{"formula": "Al1 Ga1 Pt1", "sg": "R3̄m, rhombohedral", "xc": "PET-OMat-S (machine-learned potential)", "Hill-averaged shear modulus GH [GPa]": 24.72, "Hill-averaged Young's modulus [GPa]": 69.01, "stiffness matrix element C11 [GPa]": 150.0, "stiffness matrix element C12 [GPa]": 93.21, "stiffness matrix element C13 [GPa]": 89.52, "stiffness matrix element C33 [GPa]": 148.5}